Simulation summary

hexagonal BN, N–vacancy defect pair (N_{B}–v_{B}), at the measured lattice, charge +1, spin 1, about C2v symmetry, nucleus: N with 3 B at 1.42 to 1.44 Å, 2.91 Å from the atom with the most spin, mean of 2 alike by HSE06 => isotropic ¹⁴N hyperfine coupling a 0.44 MHz, axial ¹⁴N hyperfine coupling b (A∥ = a + 2b) 0.69 MHz, quadrupole coupling eQVzz/h of ¹⁴N -0.13 MHz, field-gradient asymmetry η 0.82, net spin on the atom (in its Voronoi cell) 0.025 electrons, net s spin on the atom (in its PAW sphere) 0.001 electrons
wurtzite GaN [P63mc], Be on Ga's site next to a vacancy of N, charge +1, spin 1/2, about C3v symmetry, nucleus: N with 4 Ga at 1.90 to 1.98 Å, 1.9 Å from the atom with the most spin, mean of 6 alike by DD-PBE0 on HSE06 geometries (remark: this charge is never the stable one) => isotropic ¹⁴N hyperfine coupling a 4.23 MHz, axial ¹⁴N hyperfine coupling b (A∥ = a + 2b) 1.29 MHz, quadrupole coupling eQVzz/h of ¹⁴N 0.61 MHz, net spin on the atom (in its Voronoi cell) 0.025 electrons
AlN, C–S defect pair (C_{N}–S_{N}), charge +1, spin 1/2, about Cs symmetry, nucleus: N with 4 Al at 1.87 to 1.90 Å, 3.07 Å from the atom with the most spin, mean of 2 alike by DD-PBE0 on HSE06 geometries => isotropic ¹⁴N hyperfine coupling a 5.14 MHz, axial ¹⁴N hyperfine coupling b (A∥ = a + 2b) 2.33 MHz, quadrupole coupling eQVzz/h of ¹⁴N -0.14 MHz, net spin on the atom (in its Voronoi cell) 0.041 electrons
β-Si3N4, Ge–Mg defect pair (Ge_{Si}–Mg_{Si}), charge -1, spin 1/2, about Cs symmetry, nucleus: N with 3 Si at 1.74 to 1.77 Å, 2.85 Å from the atom with the most spin, mean of 2 alike by HSE06 => isotropic ¹⁴N hyperfine coupling a 5.81 MHz, axial ¹⁴N hyperfine coupling b (A∥ = a + 2b) 4.41 MHz, quadrupole coupling eQVzz/h of ¹⁴N -1.57 MHz, field-gradient asymmetry η 0.10, net spin on the atom (in its Voronoi cell) 0.075 electrons, net s spin on the atom (in its PAW sphere) 0.003 electrons